Q: What does revPBE give for NiPd2Zn [P4/mmm] (remark: without LO-TO splitting)?
A: The highest Γ-point phonon frequency is 219 cm⁻¹.

Task: estimate the PBE result for Ag2FCl [R-3m].
Answer: mass density 6.074 g cm⁻³, ⟨dNN⟩ 2.601 Å, cell parameter a 3.882 Å, c-axis lattice parameter 16.98 Å and mean distance between the chlorine site and the 6 closest atoms 2.768 Å

Task: estimate the PBEsol result for a nanosheet of AlCoP2S6.
Answer: ionization energy 4.89 eV

Task: estimate the r2SCAN result for CoW7 [Im-3m].
Answer: magnetic moment 0.29 Bohr magnetons per atom

Task: estimate the GFN1-xTB (tight binding) result for C3Ge5 [P3m1] (remark: without LO-TO splitting).
Answer: highest Γ-point phonon frequency 673 cm⁻¹

Task: estimate the PET-MAD-S 1.6 (machine-learned potential) result for Bi2HfSb4Sr [P4/mmm].
Answer: volume per atom 28.1 Å³ per atom

Task: estimate the PET-OMAD-S (machine-learned potential) result for B1 carborundum.
Answer: E − E(R3m) 658.0 meV/atom

Q: What does LDA give for Si3Sn [P3m1] (+2.4% uniaxial strain along [1-100]) (remark: without LO-TO splitting)?
A: The highest Γ-point phonon frequency is 465 cm⁻¹.